{"formula": "Mo_4 cluster on the clean m-HfO₂(-111) surface", "case": "lowest form found, unreacted with the surface", "xc": "DFT-PBEsol", "remark": "the same calculation in r2SCAN+rVV10 missed its lab check; rests on an intact structure that is metastable against reacting with the surface", "binding energy per atom against isolated adatoms (positive if bound) [eV]": 3.09, "energy to detach one atom as an isolated adatom [eV]": 4.07}
{"formula": "aqueous Hf-O scission with HF₂⁻ as the etching species (Hf(OH)₃-OHf(OH)₃ cluster for HfO₂)", "case": "1 further explicit water, etchant at 1 mol/L, a path on which the metal first binds the new group", "xc": "r²SCAN-D4/SMD//B3LYP-D4", "remark": "this method missed its lab check; the metal has fewer neighbors than in many solids, so may react far more easily than its film; the metal may hold too few waters; with so few waters the separated reactants lie too high, so the etchant seems too reactive; ωB97M-V's barriers on metals are below measured ones; forms with a further bridge, which can be much lower, were left out", "Gibbs energy barrier at 25 °C (largest rise from the reactants or any minimum reached first) [kJ/mol]": 55.9, "log10 of the Eyring rate per bond in s⁻¹ (25 °C, 1 mol/L of etchant)": 3.0}
{"formula": "amorphous oxide with a metal composition of In:Ga:Zn = 1:2:1", "case": "O vacancy holding one H (charge 0; as H on metal; the missing O was bonded to 1 In and 2 Ga; nearest metals Ga at 1.9 Å, In at 2.1 Å, Ga at 2.6 Å, Zn at 2.7 Å and In at 3.3 Å)", "xc": "DFT-HSE06", "remark": "not checked against measurements; a learned potential made the glass", "energy relative to the mean of the two neighbouring charge states (positive if this form is never stable) [eV]": 0.53}
{"formula": "In-Ga-O in the amorphous phase (In:Ga at. ratio 1:2)", "case": "Ga atom (bonded to 5 O at 1.85 to 2.02 Å), defect-free, quenched sample 1", "xc": "LAK on r²SCAN geometries", "remark": "such values missed their lab check; a learned potential made the glass; the sign means little, as η is near 1", "quadrupole coupling C_Q of ⁷¹Ga [MHz]": 10.5}
{"formula": "the reaction WO2Cl2* + Zn* → WO2Cl* + ZnCl* on W(110)", "xc": "harmonic transition-state theory on RPBE//rev-vdW-DF2", "remark": "a pose with a barely broken bond is lower; only an estimate, as no saddle converged", "log10 of the forward rate constant in s⁻¹ (200 °C, per site at unit coverages)": 11.5, "log10 of the forward rate constant in s⁻¹ (300 °C, per site at unit coverages)": 11.6, "log10 of the forward rate constant in s⁻¹ (400 °C, per site at unit coverages)": 11.8}
{"formula": "Ru in place of one Al atom 4.0 Å below the Al-terminated Al3Ta(110) surface", "xc": "RPBE on rescaled rev-vdW-DF2 geometries", "remark": "the same calculation in rev-vdW-DF2 missed its lab check on pure metals", "substitution energy (Ru taken from solid Ru, Al returned to solid Al) [eV]": 1.11}
{"formula": "Re at the Σ9 (114)[1-10] symmetric tilt grain boundary in bcc Mo", "case": "one solute atom per 0.84 nm²", "xc": "DFT-PBEsol", "remark": "only its sign in r2SCAN was checked against measurements", "Rice-Wang change in the work of separation per solute atom (negative if embrittling) (solute left where the cleavage finds it) [eV]": 0.66}
{"formula": "otherwise hydrogen-terminated Si(001)-2×1 surface", "case": "reaction SiH2Br2(g) → SiH2Br* + Br* (dissociative adsorption) at the two atoms of one dimer (bare Si and bare Si), 2.36 nm² cell", "xc": "RPBE//r²SCAN+rVV10", "remark": "r2SCAN+rVV10 missed its lab check on barriers", "activation barrier (from the adsorbed state) [eV]": 0.04, "transition-state energy (relative to the separated reactants) [eV]": 0.08, "reverse barrier [eV]": 1.82, "overall barrier (largest rise from any state to a later one) [eV]": 0.08}
{"formula": "interstitial H in amorphous In-Ga-Zn oxide (In:Ga:Zn = 3:2:1)", "case": "174-atom sample no. 5", "xc": "r²SCAN + transition-state theory", "remark": "a learned potential made the glass; the activation energy is too high, to judge by measurements", "log10 of the defect's diffusivity in cm²/s (charge +1, at 100 °C)": -15.2, "log10 of the defect's diffusivity in cm²/s (charge +1, at 200 °C)": -12.4, "log10 of the defect's diffusivity in cm²/s (charge +1, at 300 °C)": -10.7, "log10 of the defect's diffusivity in cm²/s (charge +1, at 400 °C)": -9.4}
{"formula": "pair of neutral B and Ta atoms in vacuum", "case": "lowest electronic state found, head-on collision, by centre-of-mass energy", "xc": "scalar-relativistic MP2", "remark": "not checked against measurements; lacks spin-orbit coupling, which matters here; less sure, as one determinant describes the pair poorly", "distance of closest approach (at 1 eV) [Å]": 1.459, "distance of closest approach (at 3 eV) [Å]": 1.383, "distance of closest approach (at 10 eV) [Å]": 1.242}
{"formula": "Co_2 cluster adsorbed on Ti(0001)", "case": "lowest form found, unreacted with the surface", "xc": "r²SCAN+rVV10", "remark": "this method missed its lab check; the slab's magnetism may be an artefact; its magnetic state differs between methods; the reference is hcp Co, though this method puts fcc lower", "energy per atom relative to the bulk metal [eV]": 0.51}
{"formula": "an extra K atom in amorphous La2O3", "case": "Fermi level at mid-gap", "xc": "PBEsol on r²SCAN geometries", "remark": "not checked against measurements; a learned potential made the glass", "most stable charge state [e]": 1}
{"formula": "amorphous oxide with a metal composition of In:Ga:Zn = 2:1:1", "case": "O atom (neighbours Ga at 1.84 Å (which has 4 O), Zn at 2.01 Å (4 O), In at 2.10 Å (5 O); 2.46 Å from the defect) at an O vacancy (charge +2; the missing O was bonded to 2 In and 1 Zn; nearest metals In at 2.2 Å, Zn at 2.4 Å, In at 2.4 Å, In at 3.1 Å and Zn at 3.2 Å)", "xc": "r²SCAN ΔSCF", "remark": "not checked against measurements; a learned potential made the glass; without the cell's charged background, about 0.2 eV higher per unit of positive charge", "core-level O 1s binding-energy shift (relative to its element's mean in the defect-free film) [eV]": 0.22}
{"formula": "vacancy left by removing one Al atom from the Al/Rh-terminated (110) surface of CsCl-type RhAl", "case": "ideal cut", "xc": "DFT-r2SCAN", "remark": "this method missed its lab check on pure metals' adatoms", "migration barrier (along [001]) [eV]": 1.24, "activation energy of diffusion, formation plus migration (along [001], stoichiometric crystal at 300 °C) [eV]": 3.10}
{"formula": "amorphous SiO2 with 2.1 OSiMe3 and 2.1 OH per nm²", "case": "surface C atom (bonded to 3 H, and to C of the adsorbate; 0.3 Å below the adsorbate-free surface's top heavy atom) beside reacted acetic acid (turned into C3H7O2 (with CH3 from the slab, on Si)), coverage 0.69 per nm²", "xc": "r²SCAN on r²SCAN+rVV10 geometries", "remark": "one small patch, and a learned potential made the glass; the surface is metastable, as it has a lower form; other products may be lower", "Bader charge of C (ground state) [e]": 0.01, "Bader charge of C (with the core hole, counting its charge) [e]": -1.09}
{"formula": "amorphous oxide with a metal composition of In:Ga:Zn = 4:1:1", "case": "O vacancy (charge +1; the missing O was bonded to 3 In and 2 Zn; nearest metals In at 2.4 Å, Zn at 2.4 Å, In at 2.5 Å, Zn at 2.5 Å and In at 2.6 Å)", "xc": "DFT-HSE06", "remark": "not checked against measurements; a learned potential made the glass; it may ionize in a larger cell", "energy relative to the mean of the two neighbouring charge states (positive if this form is never stable) [eV]": 0.54}
{"formula": "Ru (0001), bare", "case": "reaction HfCp(OMe)3 → C8H13HfO3* + H* (by C-H scission; HfCp(OMe)3 = (cyclopentadienyl)trimethoxohafnium) at a full inhibitor layer of acetylacetone (enol) (bound by Hacac → C5H7O2* + ½ H2; 2.5 per nm²), 1.57 nm² cell, gas at 10 Pa", "xc": "transition-state theory on optB88-vdW//r²SCAN+rVV10", "remark": "not checked against measurements; the inhibitors move aside, over an unknown barrier; with estimated vibrations", "Arrhenius activation energy of the reaction from the adsorbed state (250 °C) [eV]": 1.10, "log10 of the rate constant of the reaction from the adsorbed state in s⁻¹ (250 °C)": -2.3, "log10 of the reverse rate constant in s⁻¹ (250 °C)": 9.9, "log10 of the reaction probability per collision (250 °C)": -11.7}
{"formula": "wurtzite AlN", "sg": "P63mc", "case": "Sc on Al's site next to interstitial H, charge -1, Cs symmetry", "xc": "PBEsol at r²SCAN's lattice", "mean distance from H to 2 Al neighbours (for the defect's H) [Å]": 1.793}
{"formula": "the aqueous cleavage of the Si-N bond of Si(OH)3-NH2 (a cluster model of silicon nitride) by acid hydrolysis with H3O⁺", "case": "2 further explicit waters, etchant at 1 mol/L, associative path", "xc": "PBE0-D3(BJ)/SMD//B3LYP-D4", "remark": "this method missed its lab check; the change with temperature is unreliable; ωB97M-V's Si-N barriers are far below those from measured etch rates", "log10 of the Eyring rate per bond in s⁻¹ (80 °C, 1 mol/L of etchant)": 8.4, "log10 of the Eyring rate per bond in s⁻¹ (160 °C, 1 mol/L of etchant)": 9.4}
{"formula": "a single Pt adatom on bare θ-TaN(0001), ending in Ta", "xc": "RPBE", "remark": "the same calculation in r2SCAN+rVV10 missed its lab check on barriers", "hopping diffusion barrier in the easiest direction [eV]": 0.500}
{"formula": "NbPd₂", "sg": "Immm", "xc": "DFT-r2SCAN", "remark": "not checked against measurements", "ballistic conductance per area (across the (001) plane) [×10¹⁵ S/m²]": 0.592, "ballistic conductance per area (across the (100) plane) [×10¹⁵ S/m²]": 1.06, "ballistic conductance per area (across the (010) plane) [×10¹⁵ S/m²]": 0.918, "ballistic conductance per area (across the (110) plane) [×10¹⁵ S/m²]": 1.03, "ballistic conductance per area (across the (101) plane) [×10¹⁵ S/m²]": 1.04, "ballistic conductance per area (across the (011) plane) [×10¹⁵ S/m²]": 0.870}
{"formula": "parallel bilayer of GaSe-type AlTe on InSe in AbbA BccB stacking", "case": "sites lettered from the bottom, anions in capitals, strained to a common lattice", "xc": "optB86b-vdW", "remark": "not checked against measurements", "calculated band gap [eV]": 1.0}
{"formula": "the aqueous cleavage of the Si-O bond of Si(OSiH3)F2-OSiH3 (a cluster model of SiO2) by NH3", "case": "3 further explicit waters, etchant at 1 mol/L, associative path", "xc": "ωB97M-V/C-PCM//B3LYP-D4", "remark": "this method missed its lab check; the change with temperature is unreliable", "log10 of the Eyring rate per bond in s⁻¹ (80 °C, 1 mol/L of etchant)": 1.9}
{"formula": "gaseous TeS2", "case": "name: tellurium disulfide", "xc": "CCSD(T)//ωB97X-D3(BJ)", "remark": "spin-contaminated", "adiabatic electron affinity [eV]": 2.64}
{"formula": "O-vacancy center near the dielectric/semiconductor interface of HfO₂/SiO₂/s-Si₀.₇₅Ge₀.₂₅(001) (strained to Si)", "case": "1.2 Å into the amorphous SiO2 from interface 1, the upper (001) face of Si0.75Ge0.25 against SiO2, total charge 0, reaction: Si-Si + H2 → Si-H + H-Si", "xc": "r²SCAN+rVV10", "remark": "one path at one site in one model; not checked against measurements", "energy of the initial state relative to the neutral site alone and H2 in the gas [eV]": -0.35, "energy of the transition state relative to the neutral site alone and H2 in the gas [eV]": 1.73, "energy of the final state relative to the neutral site alone and H2 in the gas [eV]": -1.42}
{"formula": "180°-twisted SnS₂ bilayer shifted halfway from AbC AcB to AbC BaC stacking", "case": "at -2% biaxial strain, sites lettered from the bottom, anions in capitals", "xc": "rev-vdW-DF2", "remark": "not checked against measurements; sensitive to the choice of valence shells", "energy relative to AbC AcB stacking [meV per unit cell]": 16.68, "interlayer spacing between the facing atomic planes [Å]": 3.110}
{"formula": "low-density amorphous structure of InGaZnO₄ at 5.24 grams per cubic centimetre", "case": "O atom (bonded to 3 Ga; 3.22 Å from the defect) at interstitial H (charge -1; as a hydroxyl; nearest metals In at 2.6 Å, Zn at 2.6 Å, Ga at 3.0 Å, Ga at 3.0 Å and Ga at 3.1 Å)", "xc": "HSE06 on r²SCAN geometries", "remark": "such values missed their lab check; a learned potential made the glass; metals trap two of the electrons, and in HSE06 such forms are almost never as stable as charge +1; the sign means little, as η is near 1", "quadrupole coupling C_Q of ¹⁷O [MHz]": 3.84}
{"formula": "gas-phase dissociative electron attachment e⁻ + SiMe3(dmp) → SiMe2(dmp)⁻ + CH3", "case": "dmp: 3-dimethylaminopropyl", "xc": "PBE0-D3(BJ)//ωB97X-D3(BJ)", "remark": "not checked against measurements", "thermochemical threshold energy at 0 K [eV]": 2.97}
{"formula": "reaction Ru(acac)2(CO)2(g) + 10 SiHCl3(g) → RuSi(s) + 5 SiCl4(g) + 4 SiCl2(g) + 5 C2H2(g) + 2 CO(g) + 2 H2(g) + 2 HCl(g) + 4 H2O(g)", "case": "acac: acetylacetonate", "xc": "r²SCAN+rVV10//rev-vdW-DF2", "remark": "this method missed its lab check, putting depositions too far uphill", "electronic reaction energy [eV]": 22.08, "reaction free energy with each gas at 1 bar (200 °C) [eV]": 12.05, "reaction free energy with each gas at 1 bar (300 °C) [eV]": 10.14, "reaction free energy with each gas at 1 bar (400 °C) [eV]": 8.23}
{"formula": "freestanding (112)-oriented tetragonal Hf₀.₅Zr₀.₅O₂ (P42/nmc) thin film with a thickness of 16 cation layers", "case": "indexed on a 3.6 × 3.6 × 5.2 Å cell, Hf and Zr in alternate planes, bare", "xc": "r²SCAN+rVV10", "remark": "not checked against measurements", "energy of the crystal that it was cut from relative to the bulk monoclinic (P21/c) phase [meV per cation]": 94.9}
{"formula": "O/MoSi₂(110) (atomic adlayer, tetragonal substrate, Mo/Si termination)", "case": "1.25 nm² cell", "xc": "harmonic free energies on rev-vdW-DF2", "remark": "not checked against measurements; rough, and ignores reactions; a lower bound, as no denser layer was counted", "equilibrium coverage (200 °C, under 10 Pa of O2) [per nm²]": 16.8, "equilibrium coverage (300 °C, under 10 Pa of O2) [per nm²]": 16.8, "equilibrium coverage (400 °C, under 10 Pa of O2) [per nm²]": 16.8}
{"formula": "reaction HCl* → Cl* + H* on Al/Ni-terminated NiAl(110) precovered with 8.5 O per nm²", "case": "0.94 nm² cell", "xc": "harmonic transition-state theory on optB88-vdW//rev-vdW-DF2", "remark": "the same calculation in rev-vdW-DF2 missed its lab check on clean surfaces' barriers; the barrier may be too high, as the path starts above the reactants' lowest state; the surface itself rearranges; the layer rearranges into a higher form than its reference, and a lower one may exist", "log10 of the forward rate constant in s⁻¹ (200 °C)": 5.9, "log10 of the forward rate constant in s⁻¹ (300 °C)": 6.9, "log10 of the forward rate constant in s⁻¹ (400 °C)": 7.6, "log10 of the reaction probability per collision from the gas (300 °C, if the layer doesn't block it)": -4.6}